| compound | space group | method | ρ<sub>calc</sub> [g/cm^3] | E<sub>hull</sub> (compound itself excluded from the hull) [meV/atom] | cohesive energy per atom [eV atom⁻¹] | experiment |
|---|---|---|---|---|---|---|
| Cd<sub>2</sub>ZnS<sub>3</sub> | #36 | r2SCAN+rVV10 | 4.66 | 3 | 3.09 | - |
| Rb2USi4O12 | P-1 | r2SCAN+rVV10 | 4.10 | -19 | 6.24 | - |
| CuV<sub>3</sub>O<sub>8</sub> | #12 | r2SCAN+rVV10 | 4.05 | 50 | 5.70 | - |
| Ba<sub>3</sub>GaAs<sub>3</sub> | #64 | r2SCAN+rVV10 | 5.17 | -42 | 3.94 | Ba3GaAs3 (orthorhombic): density = 5.17 g/cm³ (200 K, calculated from X-ray cell) |